First-principles data

copper (Fm-3m), solute element Mn at the (100)-oriented free surface, one terrace-adsorbed Mn atom per 7.6 Å of ledge, on an unreconstructed vicinal (9 -1 1) face with ledges along [011] and terraces 11.4 Å across / GGA-PBEsol / local magnetic moment on Mn 4.2 μ_B
titanium disilicide (Fddd), point defect Mn_{Ti} / optB86b-vdW on r2SCAN geometries / local magnetic moment on Mn 0.0 μ_B
tantalum monocarbide (Fm-3m), point defect Mn_{i} / RPBE on r2SCAN geometries / local magnetic moment on Mn 1.03 μ_B
platinum (Fm-3m), Mn_Pt at the ISF on the (111) plane / r²SCAN / magnetic moment of the manganese atom on the lattice site closest to the fault 4.05 μ_B / local magnetic moment on Mn in the bulk-like region away from the fault 4.01 μ_B
aluminum (Fm-3m), substitutional-interstitial Mn-H pair (Mn on the Al site), supercell of 108 sites, pair distance 4.36 Å, 1 shared host neighbour, H with 4 neighbouring Al / r²SCAN / local magnetic moment on Mn 3.25 μ_B / local magnetic moment on H 0.00 μ_B
indium(III) antimonide (F-43m), Mn_In at the ISF on the (111) plane, q = -1 / r²SCAN / magnetic moment of the manganese atom on the lattice site closest to the fault 4.49 μ_B / local magnetic moment on Mn in the bulk-like region away from the fault 4.48 μ_B
Mo (Im-3m), solute Mn on the (110) surface, unreconstructed, with the step along [1-11], on the vicinal (5 4 -1) surface with terraces 11.5 Å wide, one Mn per 8.1 Å of step, with Mn in place of a top-layer Mo atom at the step's foot / r2SCAN+rVV10 on rescaled PBEsol geometries (remark: relaxed with another moment than this method's) / local magnetic moment on Mn 3.3 μ_B
Au (Fm-3m), Mn on Au's site at the intrinsic stacking fault on (111) / r²SCAN / magnetic moment of the manganese atom on the lattice site closest to the fault 4.35 μ_B / local magnetic moment on Mn in the bulk-like region away from the fault 4.33 μ_B
indium(III) nitride (P63mc), manganese on an indium site at an I2-type (0001) stacking fault, q = -1 / r²SCAN / magnetic moment of the manganese atom on the lattice site closest to the fault 4.20 μ_B / local magnetic moment on Mn in the bulk-like region away from the fault 4.20 μ_B
hafnium mononitride (Fm-3m), Mn_{i} diffusion / RPBE on r2SCAN geometries / μ(Mn) at the transition state 1.16 μ_B